Computed values

BH2N(C(CH3)(NCH3))(CH3)* → Me-amd* + BH2* on the Ru(0001) surface, Me-amd: N,N'-dimethylacetamidinate by harmonic transition-state theory on RPBE//rev-vdW-DF2 -> log10 of the forward rate constant in s⁻¹ at 200 °C 6.9, log10 of the forward rate constant in s⁻¹ at 300 °C 8.2, log10 of the forward rate constant in s⁻¹ at 400 °C 9.1, log₁₀(k_−1/s⁻¹), reverse step, per site with θ = 1 for each reacting adsorbate, T = 300 °C 9.7, log10 γ at 300 °C, γ = reaction probability per gas-surface collision -0.9
surface reaction HF(ads) → F(ads) + H(ads) on Mo(110) by harmonic transition-state theory on r2SCAN+rVV10//rev-vdW-DF2 (remark: the same calculation in rev-vdW-DF2 missed its lab check on barriers) -> log10 of the forward rate constant in s⁻¹ at 200 °C 12.1, log10 of the forward rate constant in s⁻¹ at 300 °C 12.1, log10 of the forward rate constant in s⁻¹ at 400 °C 12.1, log₁₀(k_−1/s⁻¹), reverse step, per site with θ = 1 for each reacting adsorbate, T = 300 °C -3.4, log10 γ at 300 °C, γ = reaction probability per gas-surface collision 0.0